Calculated properties

Crystal	Space group	System	Theory	Remark	Isotropic ²⁷Al hyperfine coupling a [MHz]	Axial ²⁷Al hyperfine coupling b (A∥ = a + 2b) [MHz]
wurtzite aluminium nitride	P6₃mc	complex formed by zinc on the aluminum site and zirconium on the aluminum site, charge -1, spin 1/2, about Cs symmetry, nucleus: Al with 4 N at 1.84 to 1.90 Å, 3.26 Å from the atom with the most spin, mean of 2 alike	HSE06	the isotropic part lacks core polarization	14.0	1.17
alpha-aluminum(III) oxide	-	complex formed by fluorine on the oxygen site and fluorine on the oxygen site, charge -1, spin 1/2, about C1 symmetry, nucleus: Al with 5 O at 1.84 to 2.06 Å, 2.61 Å from the atom with the most spin	r2SCAN on HSE06 geometries	this charge is never the stable one; the isotropic part lacks core polarization	553	22.6